Calculated properties

| crystal | symmetry | system | functional | remark | Q (V_Nb mechanism, equilibrium, Nb-rich, from the most stable site) [eV] | Si-rich equilibrium activation enthalpy of diffusion via V_Nb, with its most stable site as the zero of energy [eV] |
|---|---|---|---|---|---|---|
| NbSi2 | P6_222, No. 180 | tantalum impurity atoms dissolved, element-rich limits at μi = μi(pure element) or where a vacancy formation energy reaches zero, other compounds neglected | RPBE on r²SCAN geometries | the same calculation in r2SCAN missed its lab check; this route is in doubt | 8.33 | 6.75 |